Simulation summary

Formula & Symmetry & Case & Functional & Remark & Formation energy [eV/atom] & expt. \\
\hline
HfSn2S6 & R-3 & sheet, 1 layer & GGA-PBE & doubtful: it includes the strain energy of another functional's geometry & -0.73 & - \\
ScAlN$_{2}$ & P3m1 & - & PET-MAD-S 1.6 (machine-learned potential) & - & -1.69 & - \\
Ag5SbS4 & Cmc21 & - & SevenNet-0 (machine-learned potential) & - & -0.11 & - \\
Al$_2$GaInAs$_2$Sb$_2$ & Fmm2, #42 & - & PET-OMAD-S (machine-learned potential) & - & -0.20 & - \\
BaSrZr$_{2}$O$_{6}$ & Amm2 & - & MACE-MPA-0 (machine-learned potential) & - & -3.37 & - \\
titanium aluminide & Amm2 & - & MACE-MPA-0 (machine-learned potential) & - & -0.28 & TiAl (P4/mmm): formation enthalpy -73 kJ/mol (from fcc Al and alpha-Ti) \\
NiPb$_{3}$P$_{4}$ & I$\bar{4}$2m & - & r²SCAN & doubtful: it includes the strain energy of another functional's geometry & 0.05 & - \\
In$_{2}$GaAl$_{2}$Sb$_{5}$ & R3m & - & GGA-PBE & - & -0.13 & - \\